Rh self-diffusion along the coincidence interface of Rh(111) with Ti(0001), matched at 16:13 surface cells, rotated by 13.9°, Ti strained by 1.6% and 1.6%; PBEsol (remark: the same calculation in r2SCAN missed its lab check; an idealized interface; metastable, as the host can rebuild around the defect; a lower path may exist); E_m(V_Rh) along [-101]: 1.59 eV; E_m(V_Rh) along [1-21]: 1.59 eV